{"formula": "Si dangling bond (backed by two Si and one O) with added O near the interface of HfO2/SiO2 on Si(001)", "case": "0.6 Å beneath the top (001) surface of Si in contact with SiO2, interface 1", "xc": "r²SCAN", "remark": "one site in one model; one charge is only metastable; a lower structure may be missing; the passivant also bonds to other atoms; the defect moves or rebonds away from this site; the same calculation in HSE06 missed its lab check", "transition level above valence band of Si (+1/0) [eV]": 1.41}
{"formula": "amorphous 5:1:3 indium-gallium-zinc oxide", "case": "O atom (bonded to 3 In and 1 Zn; 2.48 Å from the defect) at interstitial H (charge +1; as a hydroxyl; nearest metals Zn at 2.6 Å, In at 2.6 Å, In at 2.7 Å, In at 2.7 Å and In at 2.8 Å)", "xc": "r²SCAN", "remark": "not checked against measurements; a learned potential made the glass; without the cell's charged background, about 0.2 eV higher per unit of positive charge; with the core hole its sign may differ", "initial-state O 1s binding-energy shift (relative to its element's mean in the defect-free film) [eV]": -0.05, "initial-state O 1s binding-energy shift (relative to the same atom without the defect) [eV]": 0.03}
{"formula": "formation of Ga(CH2)(CH3)2 and OH from Ga(CH3)3 and a free O atom via gas-phase abstraction", "xc": "ωB97M-V//ωB97X-D3(BJ)", "remark": "this method missed its lab check on activation energies; the saddle lies below the separated products", "activation enthalpy at 298 K (from separated reactants, triplet path) [kJ/mol]": -53.6}
{"formula": "As-doped GaN (P63mc, 2.78% of N sites substituted, 1.2×10²¹ cm⁻³)", "case": "periodic dopants in the neutral charge state, lattice vectors of the r2SCAN-relaxed undoped host, spin-orbit effects omitted", "xc": "HSE06 on r2SCAN geometries", "remark": "not checked against measurements; the valence band edge is ill-defined", "shift on doping of the lowest level into which the valence band edge splits [eV]": -0.193, "spectral weight of the lowest level into which the valence band edge splits [%]": 64, "shift on doping of the second-lowest level into which the valence band edge splits [eV]": 0.632, "spectral weight of the second-lowest level into which the valence band edge splits [%]": 31}
{"formula": "polar orthorhombic (Pca21) HfO2 with Gd on 6.25% of the cation sites and compensating vacancies on 1.56% of the O sites", "case": "(001) epitaxial film, biaxial strain of -1%, alloy modelled by one Hf30Gd2O63 SQS, spatially uniform switching via a tetragonal structure", "xc": "r2SCAN+rVV10", "remark": "the tetragonal structure is distorted; 4f levels left out", "volume per cation site (at the transition state) [Å³]": 33.16, "calculated band gap (at the transition state) [eV]": 4.16}
{"formula": "inward diffusion of F at the Si-terminated hexagonal MoSi2(10-11) surface", "case": "the most weakly bound atom of an adsorbed layer of 5.6 F atoms/nm² (4 per cell), with the others left on the surface, from its most stable site up to 2.15 Å deep to that 2.15 to 4.3 Å deep", "xc": "BEEF-vdW on rescaled rev-vdW-DF2 geometries", "remark": "not checked against measurements; metastable, as a structure with a displaced host atom lies lower; the saddle leads to a state with a displaced host atom; not the effective barrier, as the route passes a lower minimum that would trap the atom", "energy of the saddle point relative to the starting site (without zero-point energy) [eV]": 0.42}
{"formula": "anatase TiO2", "case": "titanium-site cobalt (Co_{Ti}), net spin moment: 4 μB for charge -1, 3 μB for charge -2", "xc": "HSE06", "remark": "such energies were too low in their lab check", "vertical emission energy if radiative (electron capture at charge -1) [eV]": 0.50, "vertical photoionization energy (electron release from charge -2) [eV]": 2.24}
{"formula": "hydroxylated monoclinic HfO2 (-111) facet with 2.3 terminal OH and 2.3 μ-OH groups per nm²", "case": "Br atom (bonded to Si) of intact adsorbed SiBr4, 0.76 nm⁻² coverage", "xc": "r2SCAN+rVV10", "remark": "partly dissociated, with a bond stretched by over 18%; at best metastable, as a reacted form is lower", "bond length Br-Si [Å]": 2.30, "height above the adsorbate-free surface's top heavy atom [Å]": 2.9}